DFT results

| Compound | Space group | Theory | Enthalpy of formation [eV/atom] |
|---|---|---|---|
| Ta2NbP3 | P-6m2 | PET-OMAD-S (machine-learned potential) | -1.04 |